Computed values

Si(001)-(2×1):H surface (termination intact outside the sites involved), band of the wag of BH2 bonded to Ge and Si (mixed with the bend of SiH bonded to B and two Si; one mode per cell) at the reacting site after the step BH3(g) → BH2* + H* (at the two atoms of one dimer (bare Si and bare Ge)), in-plane cell area of 2.4 nm² | rev-vdW-DF2 (remark: not checked against measurements; other bonds also changed, which the equation doesn't show; the product may have lower forms) | IR intensity per cell from the dynamic dipole normal to the surface 3.0 km/mol
α-cristobalite SiO2(101) with 4.9 single silanols per nm², band of the O-H stretch of weakly hydrogen-bonded OH bonded to Si (one mode per cell) at the reacting site before the step O-HfCl3* + tBuOH → O-HfCl2(OtBu)* + HCl (earlier: HfCl4 binds at O-H and loses Cl as HCl), 1.6 nm² cell | rev-vdW-DF2 (remark: not checked against measurements) | IR intensity per cell from the dynamic dipole normal to the surface 1.9 km/mol